First-principles data

According to r2SCAN, Al:CdS in the wurtzite (P6₃mc) phase at [Al] = 1.2×10²¹ cm⁻³ (6.25% of the Cd sites) (periodic array of neutral dopants, at the undoped r2SCAN+rVV10 lattice, no spin-orbit coupling) (remark: not checked against measurements) has a number of delocalised electrons contributed per dopant of 1.
At the HSE06 on r2SCAN geometries level, GaAlAs2 (P-4m2) with Si on 6.25% of the Ga sites (6.8×10²⁰ cm⁻³) (ordered alloy, periodic array of neutral dopants, at the undoped r2SCAN lattice, no spin-orbit coupling) (remark: not checked against measurements) shows a number of delocalised electrons contributed per dopant of 1 and a theoretical band gap of the pristine host of 1.825 eV.
According to HSE06 on r2SCAN geometries, Sn-substituted BP (F-43m, 1.56% Sn occupancy on the B site, 6.7×10²⁰ cm⁻³) (periodic array of neutral dopants, at the undoped r2SCAN lattice, no spin-orbit coupling) (remark: not checked against measurements) has a number of delocalised electrons contributed per dopant of 1 and a theoretical band gap of the pristine host of 1.963 eV.
At the LAK on r2SCAN geometries level, Zn2SnO4 (P4122) with 12.5% of the Zn sites occupied by Mo (3.1×10²¹ cm⁻³) (periodic array of neutral dopants, site beside 6 O, at the undoped r2SCAN lattice, no spin-orbit coupling) (remark: not checked against measurements; one dopant per cell can't show mixed charge states) shows a number of delocalised electrons contributed per dopant of 1.